## Pd-Au-Bi compound PdAu₂Bi (#216)
r2SCAN meta-GGA results
4d-projected electron count per Pd site in the occupied bands: 9.4
occupied Pd 4d band centre relative to E_F: -2.68 eV
5d-projected electron count per Au site in the occupied bands: 9.7
occupied Au 5d band centre relative to E_F: -4.64 eV
6s-projected electron count per Bi site in the occupied bands: 1.9
occupied Bi 6s band centre relative to E_F: -11.23 eV

## BaCuCrS3 (P21/m)
r2SCAN meta-GGA results
3p-projected electron count per S site in the occupied bands: 5.0
mean energy of the filled sulfur 3p states measured from the valence band edge: -3.70 eV

## IrPtZn4Ge2 (P-6m2)
r2SCAN meta-GGA results
4s-projected electron count per Ge site in the occupied bands: 1.6
occupied Ge 4s band centre relative to E_F: -9.64 eV
4p-projected electron count per Ge site in the occupied bands: 3.3
occupied Ge 4p band centre relative to E_F: -4.47 eV

## Sb₂OF₈ (#13)
r2SCAN+rVV10 results
2p-projected electron count per F site in the occupied bands: 5.5
mean energy of the filled fluorine 2p states measured from the valence band edge: -2.32 eV

## calcium tin sulfide (CaSn₂S₃) (#11)
r2SCAN meta-GGA results
5s-projected electron count per Sn site in the occupied bands: 1.8
mean energy of the filled tin 5s states measured from the valence band edge: -5.74 eV
5p-projected electron count per Sn site in the occupied bands: 1.7
3p-projected electron count per S site in the occupied bands: 4.9
mean energy of the filled sulfur 3p states measured from the valence band edge: -3.16 eV

## BaSr4Al9 (R-3m)
r2SCAN meta-GGA results
5p-projected electron count per Ba site in the occupied bands: 6.0
occupied Ba 5p band centre relative to E_F: -14.36 eV
3p-projected electron count per Al site in the occupied bands: 2.6
occupied Al 3p band centre relative to E_F: -2.36 eV

## C18H18N4NiO6 (P-1)
r2SCAN+rVV10 results
2p-projected electron count per C site in the occupied bands: 2.6
mean energy of the filled carbon 2p states measured from the valence band edge: -5.32 eV
2p-projected electron count per O site in the occupied bands: 4.8
mean energy of the filled oxygen 2p states measured from the valence band edge: -4.40 eV

## La3Y3ScSe8 (R-3m)
r2SCAN+rVV10 results
4p-projected electron count per Se site in the occupied bands: 4.6
occupied Se 4p band centre relative to E_F: -4.49 eV

## calcium copper antimonide (Ca₂CuSb₂) (#36)
r2SCAN+rVV10 results
3d-projected electron count per Cu site in the occupied bands: 9.8
occupied Cu 3d band centre relative to E_F: -2.60 eV
5s-projected electron count per Sb site in the occupied bands: 1.8
occupied Sb 5s band centre relative to E_F: -8.85 eV
5p-projected electron count per Sb site in the occupied bands: 4.6
occupied Sb 5p band centre relative to E_F: -1.83 eV

## Li-Sr-In compound Li₂Sr₃In (#164)
r2SCAN meta-GGA results
5s-projected electron count per In site in the occupied bands: 1.7
occupied In 5s band centre relative to E_F: -5.01 eV
5p-projected electron count per In site in the occupied bands: 3.6
occupied In 5p band centre relative to E_F: -0.89 eV

## Zr-Pd-In compound Zr₄Pd₂In₅ (#10)
r2SCAN meta-GGA results
5p-projected electron count per In site in the occupied bands: 2.2
occupied In 5p band centre relative to E_F: -2.84 eV

## LiEuGe2 (Pnma)
r2SCAN meta-GGA results
5d-projected electron count per Eu site in the occupied bands: 1.7
occupied Eu 5d band centre relative to E_F: -2.79 eV
4f-projected electron count per Eu site in the occupied bands: 6.8
occupied Eu 4f band centre relative to E_F: -0.34 eV
4s-projected electron count per Ge site in the occupied bands: 1.3
occupied Ge 4s band centre relative to E_F: -8.35 eV

## Ta-Mo compound Ta₇Mo₅ (#65)
r2SCAN meta-GGA results
5d-projected electron count per Ta site in the occupied bands: 4.0
occupied Ta 5d band centre relative to E_F: -1.95 eV
4d-projected electron count per Mo site in the occupied bands: 5.3
occupied Mo 4d band centre relative to E_F: -2.17 eV

## calcium lanthanum rhodium antimonide (CaLa₂Rh₄Sb₃) (#115)
r2SCAN meta-GGA results
5d-projected electron count per La site in the occupied bands: 2.1
occupied La 5d band centre relative to E_F: -2.43 eV
4f-projected electron count per La site in the occupied bands: 0.2
occupied La 4f band centre relative to E_F: -1.75 eV
4d-projected electron count per Rh site in the occupied bands: 8.6
occupied Rh 4d band centre relative to E_F: -2.45 eV

## Sb₂Se (#10)
r2SCAN+rVV10 results
5s-projected electron count per Sb site in the occupied bands: 1.8
occupied Sb 5s band centre relative to E_F: -9.18 eV
5p-projected electron count per Sb site in the occupied bands: 3.0
occupied Sb 5p band centre relative to E_F: -3.53 eV
4p-projected electron count per Se site in the occupied bands: 4.4
occupied Se 4p band centre relative to E_F: -3.46 eV

## Rb-K-Na-Bi compound RbKNaBi (#186)
r2SCAN+rVV10 results
4p-projected electron count per Rb site in the occupied bands: 6.0
mean energy of the filled rubidium 4p states measured from the valence band edge: -12.09 eV
3p-projected electron count per K site in the occupied bands: 6.0
mean energy of the filled potassium 3p states measured from the valence band edge: -15.03 eV
6s-projected electron count per Bi site in the occupied bands: 1.8
mean energy of the filled bismuth 6s states measured from the valence band edge: -9.15 eV

## SrYAgCl6 (P-31c)
r2SCAN+rVV10 results
4d-projected electron count per Ag site in the occupied bands: 9.9
mean energy of the filled silver 4d states measured from the valence band edge: -1.36 eV
4d-projected electron count per Y site in the occupied bands: 1.6
3p-projected electron count per Cl site in the occupied bands: 5.6
mean energy of the filled chlorine 3p states measured from the valence band edge: -2.49 eV

## gold rhodium telluride (AuRh₂Te₄) (#12)
r2SCAN meta-GGA results
5p-projected electron count per Te site in the occupied bands: 4.1
occupied Te 5p band centre relative to E_F: -3.61 eV

## Ba-Sr-Ag compound Ba₃Sr₂Ag₃ (#63)
r2SCAN meta-GGA results
5p-projected electron count per Ba site in the occupied bands: 6.0
occupied Ba 5p band centre relative to E_F: -14.63 eV
4d-projected electron count per Ag site in the occupied bands: 9.9
occupied Ag 4d band centre relative to E_F: -4.91 eV

## Ni₈Si₂As (#12)
r2SCAN meta-GGA results
3d-projected electron count per Ni site in the occupied bands: 8.9
occupied Ni 3d band centre relative to E_F: -2.04 eV
3p-projected electron count per Si site in the occupied bands: 3.1
occupied Si 3p band centre relative to E_F: -4.85 eV
4s-projected electron count per As site in the occupied bands: 1.6
occupied As 4s band centre relative to E_F: -12.86 eV

## Y-Zn-Ga-Al compound YZnGa₂Al (#119)
r2SCAN meta-GGA results
4p-projected electron count per Ga site in the occupied bands: 2.7
occupied Ga 4p band centre relative to E_F: -3.73 eV
3p-projected electron count per Al site in the occupied bands: 2.3
occupied Al 3p band centre relative to E_F: -4.51 eV

## Ni₈Si₂Sb (#12)
r2SCAN meta-GGA results
5p-projected electron count per Sb site in the occupied bands: 3.6
occupied Sb 5p band centre relative to E_F: -5.12 eV

## Sr6AsP2I3 (C2/m)
r2SCAN+rVV10 results
4s-projected electron count per As site in the occupied bands: 1.8
mean energy of the filled arsenic 4s states measured from the valence band edge: -8.60 eV
4p-projected electron count per As site in the occupied bands: 5.0
mean energy of the filled arsenic 4p states measured from the valence band edge: -0.44 eV
3p-projected electron count per P site in the occupied bands: 5.0
mean energy of the filled phosphorus 3p states measured from the valence band edge: -0.56 eV

## Mg8CuAg2 (C2/m)
r2SCAN meta-GGA results
3d-projected electron count per Cu site in the occupied bands: 9.9
occupied Cu 3d band centre relative to E_F: -3.21 eV
4d-projected electron count per Ag site in the occupied bands: 9.9
occupied Ag 4d band centre relative to E_F: -5.48 eV